Simulation summary

r2SCAN+U predicts that BiMnO6Sb (P4_2nm, No. 102) has a principal component of the electric field gradient at the bismuth site of 14.9 ×10²¹ V/m², a bismuth electric field gradient (EFG) asymmetry parameter of 0.18, a Bi quadrupolar coupling constant C_Q (absolute value) of 153 MHz, a position of the highest-frequency peak in the bismuth NQR spectrum of 25.4 MHz, a principal component of the electric field gradient at the manganese site of 3.07 ×10²¹ V/m² and a manganese electric field gradient (EFG) asymmetry parameter of 0.47.

r2SCAN+rVV10 gives Rb3Tl3As2 (Cmcm) a principal component of the electric field gradient at the arsenic site of -9.03 ×10²¹ V/m², an arsenic electric field gradient (EFG) asymmetry parameter of 0.54, an As quadrupolar coupling constant C_Q (absolute value) of 67.9 MHz and a position of the highest-frequency peak in the arsenic NQR spectrum of 35.6 MHz.

DFT-r2SCAN gives intermetallic BaY2Zn6 (P6/mmm, No. 191) a principal component of the electric field gradient at the barium site of 12.8 ×10²¹ V/m², a barium electric field gradient (EFG) asymmetry parameter of 0.00, a Ba quadrupolar coupling constant C_Q (absolute value) of 73.0 MHz, a position of the highest-frequency peak in the barium NQR spectrum of 36.5 MHz, a principal component of the electric field gradient at the yttrium site of -2.53 ×10²¹ V/m² and an yttrium electric field gradient (EFG) asymmetry parameter of 0.00.

DFT-r2SCAN gives B2MgO6Sr2 (C2/m, No. 12) a principal component of the electric field gradient at the strontium site of 5.80 ×10²¹ V/m², a strontium electric field gradient (EFG) asymmetry parameter of 0.03, a Sr quadrupolar coupling constant C_Q (absolute value) of 42.7 MHz, a position of the highest-frequency peak in the strontium NQR spectrum of 7.12 MHz, a principal component of the electric field gradient at the magnesium site of 0.96 ×10²¹ V/m² and a magnesium electric field gradient (EFG) asymmetry parameter of 0.68.